{"compound": "the gas-phase reaction Zr(hmds)(OMe)3 → Zr(OMe)3 + hmds", "system": "hmds: bis(trimethylsilyl)amido", "method": "ωB97M-V//PBE0-D3(BJ)", "remark": "not checked against measurements", "reaction enthalpy for bond cleavage at 298 K [kJ mol⁻¹]": 450.2, "ΔGr at 298 K and 1 bar [kJ mol⁻¹]": 384, "ΔGr at 500 K and 1 bar [kJ mol⁻¹]": 336, "ΔGr at 700 K and 1 bar [kJ mol⁻¹]": 289}
{"compound": "amorphous indium gallium zinc oxide with an atomic ratio of In:Ga:Zn = 1:2:1", "system": "O atom (neighbours Ga at 1.91 Å (which has 3 O), Zn at 1.94 Å (4 O), Zn at 1.99 Å (4 O), In at 2.31 Å (6 O); 2.91 Å from the defect) at an O vacancy (charge +1; the missing O was bonded to 2 In and 1 Ga; nearest metals Ga at 1.9 Å, In at 2.2 Å, In at 2.3 Å, Zn at 2.9 Å and In at 3.7 Å)", "method": "r2SCAN", "remark": "not checked against measurements; a learned potential made the glass; this form is never the stable one in HSE06", "one-third of the trace of the ¹⁷O hyperfine tensor [MHz]": -51.1, "smallest-magnitude principal value of the ¹⁷O hyperfine tensor [MHz]": -40.5, "principal value of A(¹⁷O) with the second-largest magnitude [MHz]": -40.7, "¹⁷O hyperfine tensor eigenvalue of greatest magnitude [MHz]": -72.1}
{"compound": "α-cristobalite SiO2(101) with 4.9 single silanols per nm²", "system": "O atom (in Cl3HMoO; bonded to H and Mo; accepting an H bond from O, donating an H bond to O) of the adsorbed product of the step O-MoCl4* + H2O → O-MoCl3(OH)* + HCl (earlier: MoCl5 binds at O-H and loses Cl as HCl), coverage 0.61 per nm²", "method": "PBEsol ΔSCF on r2SCAN+rVV10 geometries", "remark": "not checked against measurements; the product may have lower forms", "O 1s CLS relative to O coordinated to 2 H in an isolated H2O molecule [eV]": -2.12}
{"compound": "amorphous HfO2 film surface with an areal OH density of 6.7/nm²", "system": "tetrakis(dimethylamido)hafnium adsorbed on a full inhibitor layer of pyrrole (bound by pyrrole + OH* → C4H4N* + H2O; 3.3 per nm²), 1.19 nm² periodic slab, gas held at 10 Pa", "method": "transition-state theory on rev-vdW-DF2//r2SCAN+rVV10", "remark": "not checked against measurements; one patch of a glass that a learned potential made; with estimated vibrations", "common logarithm of the fraction of sites occupied by the intact molecule at equilibrium at 250 °C, disregarding reactions": -8.0}